We ran PBEsol on a 2D sheet of Zr3Cl4F2 (uniaxial ΔL/L_0 = +1.5% along the in-plane direction orthogonal to a shortest lattice vector) and found that its valence band maximum below the vacuum level is 4.04 eV. When a 2D sheet of ordered PbS0.5Se0.5 (uniaxial ΔL/L_0 = +2% along the in-plane direction orthogonal to a shortest lattice vector) is calculated with LDA (remark: doubtful), the valence band maximum below the vacuum level is 4.69 eV. When a 2D sheet of GeSb2SeTe3 is calculated with LDA (remark: doubtful: the k-points may have missed a band edge, or a crossing of bands), the valence band maximum below the vacuum level is 5.25 eV. We ran PBEsol on a 2D sheet of germanium selenide and found that its valence band maximum below the vacuum level is 4.31 eV. When a 2D sheet of bismuth selenide is calculated with HSE06@PBE, the valence band maximum below the vacuum level is 6.34 eV. When a 2D sheet of W3S5Se (+2.25% uniaxial strain along the shortest lattice vector) is calculated with PBE (remark: doubtful), the valence band maximum below the vacuum level is 5.41 eV. When a 2D sheet of ordered Cd0.5Hg0.5Cl2 is calculated with PBE+D3, the valence band maximum below the vacuum level is 7.73 eV. When a 2D sheet of arsenic triselenide is calculated with PBE0@PBE, the valence band maximum below the vacuum level is 5.89 eV. We ran BLYP on a 2D sheet of Si3H (isotropic in-plane strain of -1%) and found that its valence band maximum below the vacuum level is 4.48 eV. We ran HSE06@PBE on a 2D sheet of potassium iodide (using the TlI cell parameters) and found that its valence band maximum below the vacuum level is 6.45 eV. We ran PBE on a sheet of ZrPtSe3Te (+2% biaxial strain in its plane) (remark: doubtful) and found that its valence band maximum below the vacuum level is 4.52 eV. When a 2D sheet of tin disulfide is calculated with r2SCAN+SOC, the valence band maximum below the vacuum level is 7.12 eV. When a sheet of In2SeS (+1.5% biaxial strain in its plane) is calculated with PBE+D4 (remark: doubtful), the valence band maximum below the vacuum level is 6.01 eV. When a 2D sheet of Bi5SbTe9 is calculated with PBEsol, the valence band maximum below the vacuum level is 5.26 eV. When a 2D sheet of indium monoselenide (isotropic in-plane strain of +2%) is calculated with LDA, the valence band maximum below the vacuum level is 5.61 eV. We ran PBEsol on a 2D sheet of GeBrI (remark: doubtful) and found that its valence band maximum below the vacuum level is 6.29 eV.